DFT results

Formula & Symmetry & Theory & Remark & Result \\
\hline
YRh5 & P6/mmm & DFT-r2SCAN & metallic, and in good metals electrons carry most of the heat & bulk-to-shear modulus ratio 2.44; longitudinal speed of sound 5.53 km/s; transverse acoustic velocity 2.84 km/s; average sound velocity 3.18 km/s; T$_{Debye}$ 371 K; minimum lattice thermal conductivity κ$_{min}$ 0.96 W m⁻¹ K⁻¹ \\
Ca$_{2}$CrVO$_{6}$ & P2$_{1}$/c & r2SCAN+U & - & elastic stiffness C46 3.5 GPa \\
Fr$_{3}$Sb & P6$_{3}$/mmc & r2SCAN+rVV10 & - & Fr–Sb nearest-neighbor distance 3.85 Å \\
ZrCo$_{2}$Sn$_{2}$ & Pmmn & DFT-r2SCAN & - & average volume per atom 17.7 Å³ per atom \\
LaRh$_{2}$B$_{2}$C & I4/mmm & DFT-r2SCAN & - & interband ε$_{2}$ at 0.5 eV 25; interband ε$_{2}$ at 0.75 eV 26; interband ε$_{2}$ at 1 eV 21; interband ε$_{2}$ at 1.25 eV 19; interband ε$_{2}$ at 1.5 eV 17; interband ε$_{2}$ at 2 eV 18 \\
FrK2PtO2 & Pnnm & r2SCAN shifted to the HSE06 gap & - & real part of the refractive index for E ∥ a at 589 nm 1.95; refractive index at 589 nm for light polarized along b 2.01; refractive index at 589 nm for light polarized along c 1.88 \\
BaCr2S3 & Cmcm & DFT-r2SCAN & - & intraband plasma frequency 0.64 eV; v$_{F}$,rms 1.38 ×10⁵ m/s; bulk resistivity × electron mean free path 186 ×10⁻¹⁶ Ω m²; minimum plasma frequency 0.49 eV; largest intraband plasma frequency 0.82 eV; resistivity × MFP along the best axis 114 ×10⁻¹⁶ Ω m² \\
RuC3O3Br2 & C2/m & r2SCAN+rVV10 & - & principal EFG component V$_{zz}$ at the Ru site -4.77 ×10²¹ V/m²; quadrupole asymmetry parameter for ruthenium 0.05; magnitude of the Ru quadrupole coupling constant 53.0 MHz; highest nuclear quadrupole resonance frequency of ruthenium 15.9 MHz \\
Ba$_{3}$PtAu$_{2}$ & Cmmm & DFT-r2SCAN & - & interband ε$_{2}$ at 0.5 eV 11; interband ε$_{2}$ at 0.75 eV 2.9; interband ε$_{2}$ at 1 eV 4.0; interband ε$_{2}$ at 1.25 eV 4.3; interband ε$_{2}$ at 1.5 eV 4.5; interband ε$_{2}$ at 2 eV 6.3 \\
La2Ir4Ge3Si & P-4m2 & DFT-r2SCAN & - & average volume per atom 18.5 Å³ per atom \\
C$_{5}$H$_{8}$O$_{5}$Zn & P2$_{1}$/c & r2SCAN+rVV10 & - & elastic stiffness C46 -6.7 GPa \\
rock salt NdP & - & DFT-r2SCAN & - & intraband plasma frequency 1.82 eV; v$_{F}$,rms 6.29 ×10⁵ m/s; bulk resistivity × electron mean free path 97.5 ×10⁻¹⁶ Ω m² \\